Computed values

According to r2SCAN+rVV10, AlPt2Ba2 (R-3m) has an avg. Bader charge (Ba) of 0.84 e, an avg. Bader charge (Pt) of -1.77 e and an avg. Bader charge (Al) of 1.85 e.